Computed values

Compound	System	Theory	Remark	Result	measured
hydroxylated α-Al₂O₃(0001) with 15.3 bridging OH/nm², after substitution of 0.7 OH/nm² by F	reaction OH(surface) + 1/2 F2(g) → F(surface) + 1/2 O2(g) + 1/2 H2(g), A = 1.37 nm² per surface cell	rev-vdW-DF2//r2SCAN+rVV10	not checked against measurements	mean reaction energy between zero coverage and this coverage -0.98 eV	-
wurtzite ZnO	complex of the Zn vacancy and substitutional Ga on the Zn site (V_Zn–Ga_Zn), charge -1, atom: Ga with 4 O at 1.81 to 1.89 Å, part of the defect	PBEsol ΔSCF on r2SCAN geometries	such values missed their lab check, which had only other elements	Ga 2p binding energy minus that of gallium substituting for zinc in charge state +1 -0.95 eV	-
amorphous InGaZnO4 of low density (5.53 g/cm³)	Zn atom (bonded to 4 O at 1.88 to 2.15 Å), defect-free, quenched sample 4	r2SCAN meta-GGA	such values missed their lab check; a learned potential made the glass	C_Q (e²qQ/h) of ⁶⁷Zn 33.8 MHz; η (EFG) 0.38	-
reactant complex of the gas-phase ligand exchange Ru(dmpd)2 + Al(CH3)3 → Ru(dmpd)(CH3) + Al(dmpd)(CH3)2	singlet; dmpd: 2,4-dimethylpentadienyl	ωB97X-D3(BJ)	-	Al-C internuclear distance for the bond formed in going from reactants to products 2.64 angstrom; Mayer bond order (MBO) of the Al–C bond created during the reaction 0.16	-
monoclinic HfO₂	complex of the O vacancy and substitutional N on the O site (V_O–N_O), charge 0, spin 1/2, on the O site with 4 Hf at a mean 2.20 Å and the O site with 3 Hf at a mean 2.08 Å, about C1 symmetry, nucleus: Hf with 6 O at 2.06 to 2.25 Å and 1 N at 2.19 Å, 6.16 Å from the atom with the most spin	DD-PBE0 on HSE06 geometries	hardly checked against measurements for such a metal; the orbital term is left out, and may be large; the isotropic part lacks core polarization	Hf-177 isotropic HFCC 19.3 MHz; ¹⁷⁷Hf dipolar HFC A_dip (A∥ = A_iso + 2A_dip) 0.87 MHz	-
arsenic on Si sites in the tetragonal MoSi₂(110) / Ti-terminated TiN(111) coincidence interface	substituting on the most open Si site, one solute atom per 0.71 nm², matched at 4:9 surface cells, rotated by 0.1°, TiN strained by 0.9% and 0.6%	r2SCAN meta-GGA	not checked against measurements; an idealized interface, with no sites tried inside the TiN	segregation energy from substitutional solution in the MoSi₂ bulk (negative when the solute is bound) -0.36 eV	-
a-HfO₂/a-Al₂O₃ stack	O atom (bonded to 2 Al at 1.81 to 1.84 Å and 1 Hf at 2.10 Å; 0.5 Å into the amorphous HfO2 from the interface) in a stack	PBEsol ΔSCF on HSE06 geometries	atoms' shifts narrowly missed their lab check; one small model of the interface	core-level shift (CLS) of O 1s from its mean binding energy at interior sites of the amorphous HfO₂ 0.23 eV; initial-state contribution to the O 1s core-level shift relative to the mean line inside the amorphous HfO₂ -0.36 eV; ΔBE(O 1s) from final-state screening (vs. a-HfO₂ interior average) 0.59 eV	-
α-GaN	substitutional Fe on the Ga site (Fe_Ga), μ_tot(q = 0) = 5 μB, μ_tot(q = -1) = 4 μB	HSE06 hybrid DFT	this level is far from its measurements	acceptor ionization energy (-/0) 2.72 eV; (-/0) acceptor level below the conduction band 0.49 eV	GaN (wurtzite, P63mc): defect level below the conduction band = 0.7 eV (for Fe, deep acceptor)
bond scission of adsorbed SiCl₄ that gives SiCl₃* and Cl* on copper (111)	-	RPBE//rev-vdW-DF2	-	transition-state energy relative to the gas-phase reactant 1.63 eV	-
gaseous GeMe(SiH3)	name: methyl(silyl)germanium	ωB97M-V//ωB97X-D3(BJ)	-	Ge 4p character of the orbital vacated on vertical ionization 51 %; Si 3p character of the orbital vacated on vertical ionization 16 %; Ge 4s character of the orbital vacated on vertical ionization 14 %; H 1s character of the orbital vacated on vertical ionization 10 %; hole-orbital RMS radius (vertical ionisation) 1.9 angstrom	-
a-SiO₂ (4.1 OH/nm²)	methanethiol adsorbed, 10 Pa gas pressure, 1.45 nm² cell	transition-state theory on HSE06-D3(BJ)//r2SCAN+rVV10	not checked against measurements; one patch of a glass that a learned potential made; the slab has a lower form	log10(equilibrium coverage) of the molecularly adsorbed species at 250 °C, as a fraction of sites and with reactions neglected -4.8	-
bond scission of adsorbed COOH that gives COH* and O* on molybdenum (111)	-	optB88-vdW//rev-vdW-DF2	not checked against measurements	energy change of the surface reaction, each species adsorbed on its own -0.64 eV	-
an isolated pair of neutral K and Cd atoms	lowest electronic state found, spin-unrestricted	scalar-relativistic r2SCAN	-	⟨S²⟩ value at R = 1.2 Å 0.76; ⟨S²⟩ value at R = 1.3 Å 0.76; ⟨S²⟩ value at R = 1.4 Å 0.76; ⟨S²⟩ value at R = 1.5 Å 0.76; ⟨S²⟩ value at R = 1.6 Å 0.76; ⟨S²⟩ value at R = 1.8 Å 0.76	-
amorphous In-Zn mixed oxide with a molar In-to-Zn ratio of 1:1	O atom (bonded to 2 In and 2 Zn at 1.94 to 2.18 Å) (the lower in coupling of 2 such), melt-quench model no. 2, without defects	r2SCAN meta-GGA	such values missed their lab check; a learned potential made the glass	C_Q (e²qQ/h) of ¹⁷O -4.07 MHz; η (EFG) 0.71	-
β-Si3N4(0001) with 6.0 NH2 and 6.0 NH per nm²	reaction N-SiH(NMe2)2* + N2H4 → N-SiH(NMe2)(NHNH2)* + HNMe2 (co-reactant's ligand exchange; following N-H* + SiH(NMe2)3 → N-SiH(NMe2)2* + HNMe2; the grafted Si is bonded to one NH of the surface), 1.50 nm² cell	rev-vdW-DF2//r2SCAN+rVV10	not checked against measurements	E_ads before reaction (negative = bound) -0.46 eV; reaction energy with both reactants and products at infinite separation 0.14 eV; E(separated products, best site found) − E(separated reactants) -0.03 eV; reaction energy to the adsorbed product state, referenced to the separated reactants, before desorption -0.19 eV; desorption energy of the gas-phase product 0.33 eV	-
Ta(CH₃C(CH₂)CH₃)(CH₃)₃Cl on Al-terminated Al₃Ta(110)	-	optB88-vdW//rev-vdW-DF2	the same calculation in rev-vdW-DF2 missed its lab check	ΔE_form (ref. Ta(s), CH₄(g), HCl(g), H₂(g)) 3.79 eV	-